DFT results

HSE06 gives RuSrO<sub>4</sub> (I4<sub>1</sub>/amd) a computed minimum direct energy gap of 2.64 eV.
r2SCAN+rVV10 predicts that ScBaNaBr<sub>6</sub> (P-31c) has a principal EFG component V<sub>zz</sub> at the Na site of 0.136 ×10²¹ V/m², a Na quadrupolar asymmetry parameter η<sub>Q</sub> of 0.00, an absolute value of eQV_zz/h at the sodium nucleus of 0.342 MHz, a position of the highest-frequency peak in the sodium NQR spectrum of 0.171 MHz, a principal EFG component V<sub>zz</sub> at the Ba site of 0.155 ×10²¹ V/m² and a Ba quadrupolar asymmetry parameter η<sub>Q</sub> of 0.00.